Computed values

r2SCAN run on InGaZnO4 (amorphous, low density, 5.24 g/cm³), Zn atom (bonded to 4 O; to 5 O without the defect; 2.24 Å from the defect) at an O vacancy (charge 0; the missing O was bonded to 2 In and 1 Zn; nearest metals In at 1.6 Å, In at 1.7 Å, Zn at 2.2 Å, Ga at 3.2 Å and Zn at 3.3 Å) (remark: such values missed their lab check; a learned potential made the glass) finished: zinc-67 quadrupolar coupling C_Q = 25.4 MHz, EFG tensor asymmetry = 0.23